DFT results

We ran r2SCAN meta-GGA on Ta$_{2}$NiSi$_{2}$ (10$\bar{1}$) in C2/m (ISPIN = 1) and found that its work function is 4.40 eV. We ran r2SCAN meta-GGA on Ca$_{2}$Zn$_{15}$Ga$_{2}$ (11$\bar{2}$0) in R$\bar{3}$m and found that its surface energy is 0.93 J/m2. When Zr$_{6}$Pd$_{7}$Ga$_{16}$ in Fm$\bar{3}$m is calculated with r2SCAN meta-GGA, the density is 8.37 g/cm³, the energy above competing phases is 50 meV/atom, the cohesive energy is 4.36 eV/atom and the states at Fermi level is 0.34 per eV per atom. We ran r2SCAN meta-GGA on the (0001) surface of Ba2Pd7 in R-3m and found that its surface energy is 0.84 J/m2. We ran r²SCAN+rVV10 on a neutral vacant Sn site in Sr$_{2}$Ag$_{2}$Sn$_{3}$ in Cmcm (Sn-rich conditions) and found that its formation energy is 1.46 eV. We ran r2SCAN meta-GGA on Ca$_{5}$Bi$_{3}$O in I4/mcm and found that its bulk modulus is 40 GPa. When CaPt$_{3}$Ge in P4mm is calculated with r2SCAN meta-GGA, the volume is 18.5 Å³/atom. When stannite-type copper magnesium tin sulfide is calculated with an optimally tuned hybrid with spin-orbit coupling, the calculated band gap is 1.62 eV. Experiment gives Cu2MgSnS4 (I-42m) a band gap of 1.6 eV.